First-principles data

Calculations on L12 Fe$_{3}$Ni with GGA-PBEsol yield a volume of 11 Å³/atom.